Calculated properties

β-trimagnesium diarsenide in P-3m1
functional: r²SCAN
remark: without LO-TO splitting
highest-frequency Γ mode without LO–TO splitting: 292 1/cm

silver zirconium fluoride AgZrF$_5$ in Immm
functional: r²SCAN
remark: has imaginary modes; without LO-TO splitting
highest-frequency Γ mode without LO–TO splitting: 601 1/cm